anhydrite (CaSO4) [Cmcm] | DFT (r2SCAN) | phonon frequency ω of the mode with the highest Raman intensity 1010 cm-1 | percentage of the total Raman spectral area in the strongest line 50 | differential Raman cross section per unit volume of the strongest line 82 ×10⁻⁹ per cm per sr | sum of the scattering efficiencies of all Raman lines 160 ×10⁻⁹ per cm per sr | average high-frequency dielectric constant ε∞ 2.59 [lab value: electronic permittivity = 2.5 (anhydrite, polycrystal, at optical frequencies)]